Calculated properties

- CH$_2$CN/CoSi$_2$(111) (Si-terminated): optB88-vdW//rev-vdW-DF2 (remark: the same calculation in rev-vdW-DF2 missed its lab check) formation energy (against CH4(g), NH3(g) and H2(g)) 3.03 eV
- rearranged form of amorphous InGaZnO4 with OH, recoil ejection of OH from the surface, kick along the outward normal to the group OH as a whole, which has 1 O-Ga bond to the surface and whose O lies 1.33 Å below the highest atom, 1.16 nm² cell at 0 K, one trajectory after a recoil of 5.413 eV: r2SCAN molecular dynamics (remark: a learned potential made the glass) force pulling the OH back (at 7.06 fs) 2.69 eV/Å, force pulling the OH back (at 15.08 fs) 2.68 eV/Å, force pulling the OH back (at 24.05 fs) 2.10 eV/Å, force pulling the OH back (at 36.05 fs) 1.06 eV/Å, force pulling the OH back (at 51.05 fs) 0.67 eV/Å, force pulling the OH back (at 69.05 fs) 0.34 eV/Å
- wurtzite Al0.67Sc0.33N with Mg on 8.33% of the cation sites and O on 8.33% of the anion sites, stress-free, one quasi-random Al28Sc16Mg4N44O4 cell: PBEsol (remark: the same calculation in r2SCAN+rVV10 missed its lab check) electromechanical coupling kt² 31.1 %
- SiClCH3 on Ir(111): r2SCAN+rVV10//rev-vdW-DF2 (remark: the same calculation in rev-vdW-DF2 missed its lab check) formation energy (against CH4(g), SiH4(g), HCl(g) and H2(g)) -3.13 eV